monoclinic zirconium(IV) oxide (space group P2₁/c, No. 14), Si–vacancy complex (SiZr–VO), charge +1, spin 1/2, on the O site with 3 Zr at a mean 2.09 Å, about C1 symmetry, nucleus: O with 4 Zr at 2.16 to 2.35 Å, 5.96 Å from the atom with the most spin
functional: HSE06 hybrid DFT
remark: this charge is never the stable one
p-projected spin magnetization within the atom's PAW sphere: 0.005 electrons

trigonal tantalum heminitride (Ta₂N) (space group P-31m, No. 162), one P atom captured by the Ta monovacancy, P at Ta vacancy, 5 Ta and 1 N neighbours, host N displaced off lattice sites, vacancy formation included, P2 gas and elemental Ta references
functional: r2SCAN meta-GGA
remark: not checked against measurements
energy of solution ΔE_sol (ZPE not included): 1.44 eV
E_sol (with ZPE): 1.48 eV

HfZrO4 (space group Pc), interstitial O, net spin 0 μB at charge 0 and 1 μB at charge -1
functional: HISS
remark: one charge is never the lowest (negative U); this method missed its lab check
(0/-) level relative to the valence band maximum: 3.56 eV
(0/-) level's depth below the conduction band minimum: 2.93 eV

H₃PO₄-induced splitting of the Si–N bond in a water-solvated silicon nitride cluster (SiF₃-N(SiH₃)₂), associative attack at 1 molar etchant, with 2 more water molecules included explicitly
functional: ωB97M-V/SMD//B3LYP-D4
remark: this method missed its lab check
Gibbs free energy of association of the separated reactants into the reactant complex at 25 °C: 23.8 kJ mol⁻¹
activation free energy from the separated reactants to the first transition state (Si–O bond formation) at 25 °C: 37.0 kJ mol⁻¹
Gibbs free energy of the first intermediate (adduct) relative to the separated reactants at 25 °C: 25.9 kJ mol⁻¹
second-intermediate free energy referenced to the free reactants (adduct, 25 °C): 23.6 kJ mol⁻¹
G(TS3, 2 H transfers) − ΣG(isolated reactants) at 25 °C: 33.9 kJ mol⁻¹
G(INT3, adduct) − G(separated reactants) at 25 °C: 13.2 kJ mol⁻¹

Pt(MeCp)Me3 adsorbed on bare Cu2O(111), coverage 0.81 per nm², intact
functional: RPBE-D3//r²SCAN+rVV10
remark: not checked against measurements; partly dissociated, with a bond stretched by over 18%
adsorption energy E_ads (negative = exothermic): -2.06 eV

a single Pt adatom at a B step (with a triangular microfacet) of Ru(0001)
functional: RPBE
remark: the same calculation in r2SCAN+rVV10 missed its lab check on barriers
hop barrier on the terrace at the top of the step: 0.292 eV
barrier to adatom hopping along the ascending step edge, on the lower terrace side: 0.614 eV
step-descent barrier by hopping, from the upper step edge: 0.330 eV
Ehrlich–Schwöbel barrier via hopping (saddle-point energy at the step minus that on the terrace): 0.061 eV
descent saddle-point energy for the exchange mechanism, relative to the upper-edge adsorption site: 0.884 eV
saddle-point energy for step descent by exchange relative to the terrace-diffusion saddle point: 0.615 eV

monoclinic-phase HfO₂(010) between two Pt(111) electrodes, Hf atom (bonded to 7 O at 2.08 to 2.22 Å; 1.9 Å from the defect's centre; 5.1 Å into the monoclinic HfO2(010) from the electrode's outer plane) at an O vacancy (4.1 Å into the monoclinic HfO2(010) from the electrode's outer plane) in a stack
functional: r2SCAN meta-GGA
remark: one small model of the interface; atoms move off their sites; the defect has rebonded away from its first site
Hf Bader charge (ground state): 2.73 e
electron gain on the core-hole atom in bands within about 1 eV of the Fermi level: 0.23

monoclinic (P21/c) Hf0.5Zr0.5O2, clamped to the polar phase's (011) plane at 0% biaxial strain, in its own lowest orientation, one quasi-random Hf16Zr16O64 cell
functional: HSE06 on r²SCAN+rVV10 geometries
remark: not checked against measurements
ΔE relative to the polar Pca2_1 film: 31.5 meV per formula unit

a-InGaZnO₄ obtained at a quenching rate of 3 K ps⁻¹, O atom (of a hydroxyl; neighbours Zn at 2.00 Å (which has 3 O), In at 2.08 Å (6 O); H at 0.967 Å; 0.97 Å from the defect) at interstitial H (charge -1; as a hydroxyl; nearest metals Zn at 2.5 Å, In at 2.5 Å, Zn at 2.5 Å, In at 2.6 Å and Zn at 2.6 Å)
functional: HSE06 on r²SCAN geometries
remark: such values missed their lab check; a learned potential made the glass; it may ionize in a larger cell; metals trap two of the electrons, and in HSE06 such forms are almost never as stable as charge +1; includes a lasting rearrangement of the glass; the sign means little, as η is near 1
¹⁷O QCC (C_Q): 6.67 MHz
η (EFG): 0.93

Ca-doped polar orthorhombic HfO₂ (Pca2₁) with Ca on 6.25% of cation sites and charge-compensating vacancies on 3.12% of O sites, (001) layer under equibiaxial strain of -2%, one Hf₃₀Ca₂O₆₂ special quasi-random cell, domain-wall-free switching through Pbcm with oxygen displaced across the cation layers
functional: HSE06 on r²SCAN+rVV10 geometries
calculated band gap (at the transition state): 4.78 eV

EtCpH adsorbed on Ni/Si-terminated NiSi(111) precovered with 1.9 (EtCp) per nm², 1.54 nm² cell, EtCpH: 1-ethylcyclopentadiene
functional: rev-vdW-DF2
remark: this method missed its lab check on clean surfaces; the clean surface's cell may differ in width
ΔΔE_ads vs. clean surface (positive = weaker binding): 0.29 eV

amorphous indium gallium zinc oxide with an atomic ratio of In:Ga:Zn = 1:4:1, Ga atom (bonded to 5 O; 3.23 Å from the defect) at an O vacancy holding one H (charge +1; as H on metal; the missing O was bonded to 1 In, 1 Ga and 1 Zn; nearest metals Ga at 2.1 Å, Zn at 2.1 Å, In at 2.7 Å, Ga at 2.7 Å and Zn at 3.1 Å)
functional: HSE06 on r²SCAN geometries
remark: such values missed their lab check; a learned potential made the glass
⁷¹Ga C_Q: 20.9 MHz

H atom transfer from adsorbed CH₃CC to the Al-terminated NiAl(100) surface, leaving CH₂CC*
functional: optB88-vdW//rev-vdW-DF2
remark: not checked against measurements
energy of reaction with all species adsorbed separately: -0.33 eV

low-cristobalite SiO₂(101) with 4.9 F per nm², ligand transfer F* + CH3COOH → CH3COO* + HF, which hands CH3COO to a top Si atom (originally bonded to 3 O and 1 F), cell area 1.63 nm²
functional: RPBE//r²SCAN+rVV10
remark: r2SCAN+rVV10 missed its lab check on barriers
activation energy Ea, referenced to the adsorbed state: 1.05 eV
transition-state energy vs. reactants at infinite separation: 1.15 eV
reverse barrier from the adsorbed products: 0.52 eV
highest overall barrier between any state and a later state, with the desorption step counted: 1.15 eV

hydroxylated (-111) surface of monoclinic HfO₂ with 2.3 terminal OH/nm² and 2.3 bridging OH/nm², band of the torsion of OH bonded to Hf (mixed with the motion of the slab's own bonds; one mode per cell) at the reacting site before the step O-H* + SiCl4 → O-SiCl3* + HCl, simulation cell of 1.3 nm²
functional: r²SCAN+rVV10
remark: less sure, as it couples to atoms that were held
proportion of the band due to the named motion: 63 %

hexagonal lanthanum sesquioxide (space group P-3m1, No. 164), N–Si complex (NO–SiLa), charge -1, spin 1/2, on the O site with 4 La at a mean 2.39 Å, about C1 symmetry, nucleus: La with 7 O at 2.41 to 2.94 Å, with the most spin
functional: DD-PBE0 on HSE06 geometries
remark: this charge is never the stable one; the cell is far too small for this state
Voronoi atomic spin population ρ: 0.129 electrons